DFT results

formula  space group  theory  result
chromium tungsten chloride (CrWCl6)  #51  r2SCAN+U+rVV10  total magnetic moment per atom 0.00 μB per atom
rhodium manganese silicide (Rh2MnSi)  #51  DFT (r2SCAN)  formation energy per atom -0.70 eV/atom
yttrium aluminum fluoride (YAlF6)  #148  DFT (r2SCAN)  density ρ 3.26 g/cc; formation energy ΔEcp relative to the most competing phases 42 meV atom⁻¹; cohesive energy per atom 5.76 eV/atom
tantalum nickel phosphide (TaNiP2)  #62  DFT (r2SCAN)  volume 13.6 Å³/atom